First-principles data

formula; symmetry; case; functional; result
CuAuTa6; Pm-3; -; WC; mean density of states in a window of roughly ±0.2 eV centred on EF 1.393 states/eV per atom
LaS2; P4/nmm; -; PBEsol; mean density of states in a window of roughly ±0.2 eV centred on EF 0.168 states/eV per atom
ZrTa2C3; P-3m1; +0.8% uniaxial strain along [0001]; r2SCAN; "mean density of states in a window of roughly ±0.2 eV centred on EF 0.276 states/eV per atom; strain energy 1.007 meV atom⁻¹; stress along the uniaxial loading direction (positive for tension) 3.614 GPa"
Ti2CSi; R-3m; +1.6% (0001) biaxial strain, out-of-plane dimension fixed; PBE; "mean density of states in a window of roughly ±0.2 eV centred on EF 0.496 states/eV per atom; mean Fermi speed 3.971 10⁵ m/s"
Cd2SeTe; R-3m; -; WC; "mean density of states in a window of roughly ±0.2 eV centred on EF 0.324 states/eV per atom; mean Fermi speed 4.689 10⁵ m/s"
TaScB2; Pmn21; -; AM05; mean density of states in a window of roughly ±0.2 eV centred on EF 0.508 states/eV per atom
kappa-Fe3AlC; Pm-3m; -; PBEsol; "mean density of states in a window of roughly ±0.2 eV centred on EF 0.965 states/eV per atom; spin polarization near the Fermi level -57.37 %; maximum site-projected spin moment 1.057 μB"
GaCoCr2; Fm-3m; at p = 3 GPa; PBE; "mean density of states in a window of roughly ±0.2 eV centred on EF 1.087 states/eV per atom; mean Fermi speed 1.844 10⁵ m/s; maximum site-projected spin moment 2.213 μB"